Relaxed structures from a DFT study of interstitial Be at the threading mixed (a+c) dislocation in GaN (P63mc)

They can include metastable forms and reference structures, such as a clean host or a free molecule. Learned potentials proposed many of the starting structures, and made any amorphous part.

The defect in the dipole's cell (BeGa336N336), relaxed in r2SCAN:
673
Lattice="19.2073 -19.3712 2.4399 18.9034 19.3712 -3.2153 0 0 10.3674" pbc="T T T"
N 13.82 12 -2.013
N 21.736 9.212 -1.762
N 17.021 11.969 -1.777
N 23.369 11.992 -1.774
N 20.217 11.974 -1.711
N 15.614 14.805 -1.659
N 18.809 14.755 -1.581
N 21.972 14.759 -1.596
Ga 28.051 7.451 -1.53
Ga 13.73 10.111 -1.451
Ga 26.468 10.163 -1.376
N 20.664 17.536 -1.383
N 17.489 17.561 -1.364
Ga 15.319 7.268 -1.338
Ga 26.621 4.724 -1.168
Ga 24.924 7.427 -1.216
Ga 16.937 10.095 -1.207
Ga 23.323 10.157 -1.169
Ga 15.428 12.916 -1.17
Ga 24.966 12.916 -1.171
Ga 18.566 7.338 -1.119
Ga 21.769 7.387 -1.084
Ga 20.147 10.124 -1.113
Ga 18.634 12.887 -1.053
Ga 21.815 12.904 -1.052
Ga 23.499 4.66 -0.97
Ga 28.589 2.102 -0.865
Ga 20.329 4.612 -0.926
Ga 17.253 15.685 -0.89
Ga 20.422 15.671 -0.88
Ga 25.408 1.956 -0.766
Ga 19.116 1.827 -0.65
Ga 22.266 1.878 -0.682
Ga 19.116 18.449 -0.657
Ga 35.352 0.959 -0.599
Ga 32.208 1.229 -0.634
N 32.58 4.777 -0.395
N 7.092 4.651 -0.265
Ga 12.845 0.542 -0.128
Ga 34.172 3.765 -0.122
N 10.366 4.583 -0.09
Ga 9.888 0.847 0.042
N 8.872 7.407 -0.043
Ga 3.587 0.923 0.079
Ga 6.746 0.918 0.059
N 10.538 10.211 0.149
N 29.555 4.806 0.23
Ga 16.769 -3.8 0.293
Ga 5.456 3.702 0.279
Ga 8.664 3.672 0.349
N 12.134 7.319 0.264
N 13.743 4.397 0.437
N 27.988 7.474 0.41
Ga 7.219 6.479 0.466
N 13.771 10.133 0.513
N 31.569 -4.464 0.6
Ga 11.936 3.577 0.578
N 15.35 7.259 0.632
N 26.421 10.186 0.568
N 12.203 -4.774 0.718
Ga 31.191 4.096 0.682
Ga 10.436 6.419 0.669
N 24.899 7.421 0.729
Ga 15.396 -6.593 0.815
N 26.592 4.698 0.774
N 18.58 7.321 0.843
N 16.952 10.101 0.755
N 20.141 10.128 0.842
N 23.298 10.167 0.781
N 15.435 12.943 0.792
N 24.919 12.949 0.777
N 10.653 -7.44 0.876
N 17.124 4.496 0.928
Ga 29.613 6.609 0.859
N 21.768 7.375 0.868
Ga 12.104 9.2 0.929
N 18.622 12.908 0.904
N 21.786 12.928 0.9
Ga 31.401 -6.445 0.964
N 20.353 4.58 1.032
N 23.509 4.634 0.98
Ga 28.032 9.275 1.048
N 33.508 -1.696 1.084
N 28.639 2.018 1.087
Ga 13.687 6.284 1.058
N 17.242 15.72 1.063
N 20.39 15.707 1.072
N 7.57 -7.388 1.238
Ga 13.842 -4.061 1.175
N 25.447 1.906 1.189
Ga 13.756 12.01 1.225
Ga 12.284 -6.586 1.325
N 9.239 -4.667 1.27
N 30.292 -0.536 1.336
N 32.248 1.305 1.309
N 15.991 1.646 1.338
N 19.142 1.782 1.307
N 22.296 1.844 1.274
Ga 26.511 6.538 1.288
Ga 15.316 9.143 1.255
Ga 24.898 9.249 1.338
N 19.081 18.493 1.295
N 27.26 -0.775 1.449
N 35.373 1.012 1.36
Ga 28.196 3.848 1.357
Ga 16.969 6.385 1.425
Ga 18.543 9.184 1.445
Ga 16.994 11.956 1.442
Ga 10.705 -9.242 1.487
N 6.189 -4.607 1.513
Ga 33.304 -3.581 1.492
N 24.166 -0.902 1.532
Ga 23.378 6.486 1.504
Ga 21.741 9.221 1.47
Ga 20.203 11.966 1.518
Ga 23.372 11.989 1.461
N 29.079 -3.386 1.626
N 11.203 -1.984 1.562
N 21.03 -0.957 1.606
Ga 15.575 3.52 1.573
Ga 25.122 3.758 1.635
Ga 20.201 6.445 1.551
Ga 18.792 14.736 1.646
Ga 21.957 14.744 1.636
Ga 15.597 14.776 1.59
N 8.072 -1.846 1.695
N 14.747 -1.363 1.689
N 17.87 -1.052 1.693
Ga 18.797 3.651 1.729
Ga 21.984 3.705 1.736
Ga 9.181 -6.505 1.779
Be 30.534 -3.96 1.766
Ga 10.84 -3.822 1.849
N 26.092 -3.648 1.818
N 4.921 -1.829 1.787
Ga 35.168 -0.866 1.815
N 12.824 0.574 1.801
N 34.146 3.847 1.812
Ga 20.642 17.514 1.846
N 22.953 -3.702 1.863
Ga 32.103 -0.614 1.887
Ga 27.105 1.095 1.896
Ga 17.477 17.53 1.86
N 19.829 -3.747 1.974
N 3.612 0.946 2.033
N 6.77 0.946 2.012
N 9.901 0.889 1.993
Ga 20.773 0.917 2.034
Ga 23.928 0.97 1.972
Ga 30.369 1.493 1.967
N 23.081 -14.722 2.135
N 21.607 -6.492 2.144
N 24.8 -6.459 2.106
Ga 7.789 -3.705 2.146
Ga 17.645 0.835 2.08
Ga 33.856 1.992 2.131
N 19.908 -14.727 2.2
N 23.268 -9.229 2.237
N 28.06 -6.38 2.25
N 16.749 -3.882 2.228
Ga 25.795 -1.761 2.238
Ga 28.916 -1.536 2.164
Ga 14.645 0.581 2.239
N 5.483 3.727 2.237
N 21.635 -11.984 2.265
N 24.836 -11.963 2.253
N 20.091 -9.255 2.338
N 26.494 -9.19 2.307
N 18.464 -6.544 2.343
Ga 4.669 -3.688 2.284
Ga 22.655 -1.831 2.307
N 8.695 3.708 2.311
N 16.788 -14.671 2.384
N 18.478 -11.979 2.424
Ga 19.514 -1.882 2.397
Ga 12.873 -1.395 2.399
Ga 9.714 -0.997 2.393
N 7.245 6.5 2.426
Ga 16.369 -2.037 2.512
Ga 3.375 -0.92 2.524
Ga 6.54 -0.924 2.471
N 11.966 3.604 2.535
N 31.065 3.751 2.491
Ga 19.627 -18.453 2.561
N 16.939 -9.265 2.602
Ga 21.438 -4.626 2.634
Ga 24.571 -4.582 2.568
Ga 27.746 -4.482 2.578
N 10.471 6.438 2.636
Ga 21.488 -15.683 2.739
N 15.343 -11.944 2.739
Ga 11.564 1.707 2.723
Ga 8.393 1.826 2.741
Ga 5.227 1.857 2.732
Ga 18.346 -15.685 2.849
Ga 23.225 -7.373 2.8
Ga 26.445 -7.311 2.85
N 15.338 -6.565 2.754
Ga 18.36 -4.69 2.825
Ga 2.062 1.848 2.76
N 29.553 6.538 2.796
Ga 20.068 -12.925 2.94
Ga 23.231 -12.904 2.855
Ga 21.697 -10.157 2.921
Ga 24.88 -10.116 2.899
Ga 20.078 -7.418 2.919
N 31.436 -6.395 2.892
Ga 32.677 4.668 2.853
N 12.133 9.196 2.903
N 13.794 -9.245 2.997
N 13.724 -3.777 2.992
Ga 7.11 4.625 2.957
N 13.742 6.294 3.036
N 27.983 9.242 2.988
Ga 18.553 -10.173 3.103
Ga 28.094 -10.1 3.055
Ga 10.366 4.54 3.122
Ga 16.943 -12.898 3.171
N 12.214 -11.899 3.181
Ga 16.964 -7.449 3.214
Ga 29.746 -7.268 3.218
N 26.457 6.492 3.231
Ga 8.861 7.396 3.173
N 15.352 9.136 3.225
N 13.807 11.988 3.201
N 12.221 -6.528 3.264
Ga 15.308 -4.728 3.311
N 28.099 3.748 3.296
N 24.87 9.232 3.284
Ga 15.418 -10.152 3.433
N 10.648 -9.208 3.428
N 33.335 -3.52 3.422
N 16.997 6.366 3.39
N 18.56 9.179 3.404
N 21.737 9.21 3.422
Ga 10.511 10.221 3.356
N 17.024 11.965 3.406
N 23.37 11.991 3.41
N 15.535 3.52 3.519
Ga 29.702 4.743 3.477
N 20.194 6.422 3.507
N 23.347 6.454 3.453
Ga 12.088 7.299 3.472
N 20.219 11.973 3.473
N 15.655 14.81 3.55
Ga 13.84 -12.808 3.579
N 25.061 3.702 3.579
N 18.825 14.754 3.604
N 21.978 14.758 3.588
Ga 13.843 -7.451 3.657
N 9.12 -6.462 3.722
N 18.764 3.619 3.687
N 21.94 3.662 3.69
Ga 13.766 4.416 3.667
Ga 28.052 7.448 3.654
Ga 13.728 10.113 3.718
N 10.743 -3.736 3.783
N 35.152 -0.816 3.767
N 32.105 -0.614 3.823
N 27.047 1.024 3.849
Ga 15.319 7.267 3.844
Ga 26.468 10.162 3.808
N 20.667 17.536 3.802
N 17.495 17.562 3.819
Ga 12.275 -10.112 3.855
Ga 31.554 -4.309 3.869
N 23.871 0.915 3.926
N 30.291 1.341 3.899
Ga 12.355 -4.729 3.965
N 17.599 0.791 4.03
N 20.723 0.866 3.986
Ga 26.621 4.72 4.017
Ga 24.924 7.425 3.968
Ga 16.936 10.094 3.973
Ga 23.324 10.156 4.015
Ga 15.423 12.922 3.992
Ga 24.966 12.916 4.013
Ga 10.721 -7.419 4.121
N 7.722 -3.654 4.091
N 28.875 -1.659 4.091
N 33.852 2.07 4.081
Ga 17.085 4.546 4.143
Ga 18.566 7.337 4.065
Ga 21.77 7.386 4.099
Ga 20.147 10.123 4.07
Ga 18.633 12.888 4.127
Ga 21.816 12.904 4.131
N 4.618 -3.647 4.233
N 25.754 -1.822 4.189
N 14.607 0.551 4.172
Ga 23.502 4.656 4.214
N 22.606 -1.886 4.259
Ga 33.521 -1.744 4.319
N 12.819 -1.322 4.334
Ga 28.588 2.087 4.323
Ga 20.331 4.611 4.257
Ga 17.26 15.683 4.283
Ga 20.427 15.67 4.303
N 19.463 -1.94 4.35
N 6.483 -0.876 4.426
N 9.655 -0.944 4.351
Ga 25.419 1.941 4.418
N 19.65 -18.425 4.516
Ga 7.597 -7.387 4.48
Ga 9.271 -4.692 4.514
N 24.548 -4.624 4.521
N 27.759 -4.541 4.527
N 16.366 -2.118 4.461
N 3.328 -0.877 4.477
Ga 19.118 1.826 4.533
Ga 22.27 1.875 4.502
Ga 19.116 18.449 4.524
N 21.386 -4.672 4.583
Ga 30.3 -0.526 4.593
Ga 35.359 0.966 4.589
Ga 32.213 1.228 4.561
Ga 15.972 1.72 4.561
N 21.506 -15.661 4.693
Ga 27.259 -0.749 4.699
N 11.502 1.793 4.68
N 2.016 1.889 4.713
N 5.185 1.899 4.687
N 8.355 1.876 4.697
N 18.351 -15.652 4.798
N 23.242 -12.888 4.81
N 23.204 -7.392 4.754
N 26.448 -7.334 4.814
N 18.28 -4.751 4.768
Ga 6.184 -4.622 4.75
Ga 11.151 -2.072 4.796
Ga 21.011 -0.919 4.835
Ga 24.152 -0.87 4.765
N 32.573 4.772 4.788
N 20.061 -12.908 4.889
N 21.682 -10.156 4.872
N 24.887 -10.115 4.857
N 20.031 -7.44 4.866
Ga 8.042 -1.879 4.923
Ga 14.721 -1.283 4.928
Ga 17.852 -0.992 4.916
N 7.093 4.652 4.919
N 18.516 -10.173 5.047
N 28.127 -10.094 5.023
Ga 29.261 -3.421 5.033
Ga 4.895 -1.85 5.016
N 16.913 -12.876 5.112
Ga 22.941 -3.671 5.093
Ga 26.1 -3.61 5.054
Ga 12.846 0.541 5.055
Ga 34.172 3.768 5.062
N 10.367 4.584 5.094
N 8.876 7.412 5.141
N 16.893 -7.482 5.156
N 29.769 -7.253 5.192
N 15.187 -4.822 5.247
Ga 19.82 -3.71 5.209
Ga 9.888 0.847 5.226
Ga 6.747 0.918 5.242
Ga 18.108 -17.514 5.27
Ga 24.786 -6.427 5.329
Ga 3.588 0.924 5.262
N 10.551 10.229 5.332
Ga 19.96 -14.761 5.435
Ga 23.116 -14.748 5.364
N 15.36 -10.172 5.374
Ga 21.607 -6.465 5.376
N 29.557 4.804 5.414
N 12.134 7.322 5.448
N 13.769 -12.858 5.519
Ga 21.664 -11.993 5.498
Ga 24.846 -11.969 5.479
Ga 23.274 -9.216 5.466
Ga 26.48 -9.179 5.529
Ga 28.037 -6.366 5.465
Ga 16.772 -3.801 5.476
Ga 5.457 3.703 5.463
Ga 8.665 3.672 5.533
Ga 16.861 -14.722 5.625
Ga 20.117 -9.246 5.575
N 13.767 -7.488 5.597
Ga 18.485 -6.516 5.584
N 13.743 4.398 5.621
Ga 7.221 6.482 5.649
N 27.988 7.474 5.594
Ga 18.529 -11.997 5.663
N 31.798 -4.526 5.721
N 13.766 10.13 5.693
N 12.211 -10.144 5.793
Ga 16.985 -9.277 5.844
Ga 11.936 3.577 5.762
N 15.349 7.26 5.815
N 26.421 10.186 5.752
N 12.204 -4.775 5.902
Ga 31.189 4.085 5.874
Ga 10.437 6.42 5.853
N 24.899 7.422 5.913
N 16.95 10.102 5.939
Ga 15.406 -11.985 5.981
Ga 15.396 -6.593 5.999
N 26.592 4.7 5.958
Ga 29.614 6.608 6.042
N 18.579 7.321 6.026
N 20.14 10.13 6.026
N 23.298 10.168 5.965
N 15.44 12.941 5.966
N 24.918 12.949 5.961
N 10.654 -7.441 6.06
Ga 31.425 -6.307 6.121
N 17.124 4.496 6.112
N 21.767 7.376 6.052
Ga 12.1 9.2 6.115
N 18.621 12.91 6.087
N 21.785 12.929 6.084
Ga 13.851 -9.277 6.241
N 20.352 4.581 6.216
N 23.508 4.635 6.163
Ga 13.686 6.284 6.242
Ga 28.032 9.275 6.232
N 17.231 15.725 6.245
N 33.515 -1.715 6.283
N 28.635 2.021 6.272
N 20.384 15.707 6.257
Ga 12.282 -11.94 6.425
N 7.571 -7.389 6.421
Ga 13.844 -4.062 6.358
N 25.444 1.909 6.372
Ga 15.32 9.138 6.439
Ga 13.796 11.967 6.392
Ga 12.284 -6.586 6.509
N 9.24 -4.667 6.453
N 30.283 -0.516 6.515
N 35.373 1.008 6.548
N 32.248 1.302 6.5
N 15.991 1.646 6.522
N 19.142 1.783 6.491
N 22.295 1.844 6.458
Ga 28.196 3.849 6.54
Ga 26.51 6.539 6.471
Ga 24.897 9.25 6.522
N 19.075 18.492 6.479
Ga 33.235 -3.628 6.605
N 27.255 -0.769 6.635
Ga 16.97 6.385 6.609
Ga 18.544 9.184 6.628
Ga 17 11.954 6.625
Ga 23.371 11.99 6.645
Ga 10.705 -9.243 6.671
N 6.191 -4.608 6.696
N 11.203 -1.984 6.745
N 24.165 -0.902 6.717
Ga 20.201 6.446 6.734
Ga 23.377 6.487 6.687
Ga 21.741 9.222 6.654
Ga 20.203 11.967 6.7
Ga 15.613 14.769 6.744
N 21.029 -0.957 6.79
Ga 15.574 3.52 6.756
Ga 25.121 3.759 6.815
Ga 18.788 14.736 6.829
Ga 21.954 14.745 6.819
N 29.172 -3.424 6.934
N 8.073 -1.846 6.879
N 14.747 -1.362 6.872
N 17.87 -1.052 6.877
Ga 18.797 3.652 6.912
Ga 21.984 3.705 6.92
Ga 9.181 -6.505 6.963
Ga 10.841 -3.822 7.032
N 22.949 -3.703 7.046
N 26.082 -3.649 7.002
N 4.922 -1.829 6.971
Ga 35.162 -0.878 6.992
N 12.824 0.574 6.984
N 34.147 3.847 6.996
Ga 17.47 17.533 7.045
Ga 20.638 17.515 7.029
Ga 32.096 -0.638 7.054
Ga 27.101 1.091 7.068
Ga 30.354 1.453 7.139
N 18.065 -17.462 7.224
N 19.828 -3.747 7.157
N 3.613 0.946 7.217
N 6.771 0.946 7.196
N 9.902 0.889 7.177
Ga 20.773 0.917 7.217
Ga 23.927 0.969 7.153
N 23.081 -14.721 7.318
N 21.607 -6.492 7.328
N 24.799 -6.463 7.289
Ga 7.79 -3.705 7.33
Ga 28.921 -1.601 7.275
Ga 17.644 0.835 7.264
Ga 33.855 1.99 7.312
N 19.91 -14.726 7.384
N 21.635 -11.984 7.448
N 24.837 -11.963 7.437
N 23.268 -9.23 7.42
N 28.06 -6.403 7.434
N 16.748 -3.882 7.411
Ga 25.799 -1.767 7.412
Ga 14.645 0.581 7.423
N 5.483 3.726 7.42
N 20.091 -9.255 7.522
N 26.494 -9.191 7.492
N 18.464 -6.544 7.527
Ga 4.671 -3.689 7.467
Ga 22.654 -1.832 7.487
N 8.696 3.708 7.495
N 16.788 -14.67 7.568
N 18.478 -11.979 7.608
Ga 19.513 -1.882 7.58
Ga 12.873 -1.395 7.583
Ga 9.714 -0.998 7.576
N 7.244 6.498 7.609
Ga 19.63 -18.453 7.744
Ga 24.569 -4.584 7.738
Ga 27.789 -4.476 7.682
Ga 16.368 -2.037 7.695
Ga 3.376 -0.92 7.707
Ga 6.54 -0.924 7.655
N 11.966 3.605 7.719
N 31.07 3.763 7.684
N 16.938 -9.265 7.785
Ga 21.435 -4.627 7.816
N 10.472 6.439 7.819
Ga 21.488 -15.683 7.923
N 15.341 -11.945 7.923
N 15.338 -6.565 7.937
Ga 11.564 1.707 7.907
Ga 2.062 1.847 7.943
Ga 8.394 1.826 7.925
Ga 5.227 1.857 7.916
Ga 18.347 -15.682 8.033
Ga 23.232 -12.904 8.039
Ga 23.225 -7.374 7.982
Ga 26.443 -7.31 8.031
Ga 18.359 -4.69 8.008
Ga 32.681 4.674 8.036
N 29.553 6.544 7.979
Ga 20.068 -12.924 8.123
Ga 21.697 -10.157 8.105
Ga 24.88 -10.117 8.082
Ga 20.078 -7.418 8.103
N 31.439 -6.325 8.137
Ga 7.11 4.624 8.14
N 12.134 9.202 8.089
Ga 28.097 -10.094 8.233
N 13.793 -9.245 8.18
N 13.723 -3.776 8.175
N 13.743 6.296 8.22
N 27.982 9.245 8.172
Ga 18.552 -10.172 8.287
Ga 10.367 4.539 8.306
Ga 16.943 -12.898 8.354
N 12.213 -11.899 8.365
Ga 16.964 -7.449 8.398
Ga 29.709 -7.253 8.381
N 12.221 -6.527 8.448
N 26.456 6.495 8.414
Ga 8.858 7.392 8.357
N 15.351 9.141 8.408
Ga 15.308 -4.728 8.495
N 28.1 3.756 8.479
N 24.87 9.233 8.467
Ga 10.497 10.204 8.543
Ga 15.417 -10.153 8.617
N 10.648 -9.208 8.612
N 33.253 -3.57 8.6
N 16.996 6.368 8.573
N 23.345 6.456 8.636
N 18.559 9.181 8.588
N 15.535 3.521 8.703
Ga 29.703 4.75 8.658
N 20.193 6.423 8.69
Ga 12.088 7.299 8.657
Ga 13.838 -12.811 8.762
Ga 13.843 -7.451 8.841
N 25.058 3.71 8.761
N 9.12 -6.462 8.906
N 35.131 -0.835 8.948
N 18.763 3.62 8.871
N 21.938 3.664 8.873
Ga 13.765 4.416 8.851
Ga 12.275 -10.112 9.039
N 10.742 -3.736 8.966
N 32.083 -0.625 8.998
N 27.036 1.052 9.027
Ga 12.355 -4.728 9.148
Ga 31.759 -4.636 9.051
N 23.868 0.919 9.109
N 30.288 1.345 9.081
N 28.84 -1.583 9.238
N 17.598 0.791 9.213
N 20.721 0.867 9.17
Ga 10.721 -7.419 9.305
N 7.721 -3.654 9.275
N 33.849 2.067 9.263
Ga 17.084 4.547 9.326
N 4.616 -3.647 9.417
N 22.597 -1.886 9.441
N 25.743 -1.816 9.375
N 14.606 0.551 9.355
N 19.459 -1.94 9.534
Ga 33.492 -1.748 9.499
N 12.818 -1.322 9.518
N 9.655 -0.944 9.535
N 16.364 -2.118 9.644
N 6.482 -0.876 9.61
N 19.651 -18.425 9.7
Ga 7.596 -7.387 9.663
Ga 9.27 -4.692 9.698
N 24.507 -4.638 9.697
N 27.673 -4.576 9.657
N 3.325 -0.877 9.661
Ga 15.971 1.721 9.745
N 21.372 -4.676 9.766
Ga 30.294 -0.508 9.783
N 21.506 -15.661 9.877
N 23.197 -7.397 9.937
Ga 6.183 -4.622 9.934
Ga 24.136 -0.864 9.947
Ga 27.212 -0.691 9.874
N 11.501 1.793 9.864
N 2.014 1.888 9.897
N 5.183 1.898 9.87
N 8.354 1.876 9.881
N 18.352 -15.653 9.982
N 23.241 -12.889 9.993
N 24.884 -10.118 10.041
N 20.027 -7.442 10.05
N 26.439 -7.338 9.999
N 18.275 -4.752 9.952
Ga 11.151 -2.072 9.98
Ga 21.005 -0.917 10.018
N 20.061 -12.909 10.073
N 21.68 -10.158 10.056
Ga 28.841 -3.226 10.15
Ga 8.041 -1.879 10.107
Ga 14.72 -1.283 10.111
Ga 17.85 -0.991 10.1
N 18.515 -10.174 10.231
N 28.122 -10.098 10.201
Ga 26.017 -3.615 10.229
Ga 4.893 -1.85 10.2
N 16.914 -12.876 10.296
N 16.892 -7.482 10.34
Ga 22.916 -3.67 10.278
N 29.749 -7.264 10.359
N 15.185 -4.821 10.431
Ga 19.812 -3.709 10.393
Ga 18.107 -17.517 10.453
Ga 23.115 -14.748 10.548
Ga 24.775 -6.436 10.515
Ga 19.96 -14.762 10.618
N 15.361 -10.171 10.557
Ga 21.602 -6.467 10.56
N 13.771 -12.852 10.701
Ga 21.664 -11.995 10.682
Ga 24.844 -11.971 10.663
Ga 23.271 -9.219 10.65
Ga 26.475 -9.184 10.712
Ga 28.016 -6.376 10.658
Ga 16.862 -14.722 10.808
Ga 18.529 -11.997 10.847
Ga 20.116 -9.247 10.759
N 13.766 -7.487 10.78
Ga 18.483 -6.516 10.767
N 12.212 -10.142 10.977
Ga 16.985 -9.276 11.027
Ga 15.407 -11.982 11.164
Ga 13.851 -9.276 11.424
Ga 12.283 -11.938 11.608
N 18.06 -17.467 12.407
